HISS run on Co2CuF8Sr(100) surface in No. 65, 10.2 Å film finished: net spin moment = 0.58 Bohr magnetons per atom
DFT (r2SCAN) run on CuFeSb(11-20) surface in No. 160, 8.1 Å film finished: net spin moment = 0.98 Bohr magnetons per atom
WC run on Cl5CsNiRb in No. 44 finished: net spin moment = 0.12 Bohr magnetons per atom
HSEsol run on Al4Cr, (101)-oriented film, about 12 Å thick ({215} on the underlying tetragonal axes) finished: net spin moment = 0.54 Bohr magnetons per atom
r²SCAN+rVV10 run on cobalt (Co) in No. 166, (0001)-oriented surface, 22.6 Å film finished: net spin moment = 1.85 Bohr magnetons per atom
hybrid DFT (HSE06) run on MoCo2 in Cmcm, (001) surface, 4.1 Å film finished: net spin moment = 1.32 Bohr magnetons per atom
HSEsol run on VTeI in P21/m, sheet, 2 layers finished: net spin moment = 0.67 Bohr magnetons per atom
BEEF-vdW run on KO6Ru2Sc(100) surface in No. 44, 5.6 Å film finished: net spin moment = 0.39 Bohr magnetons per atom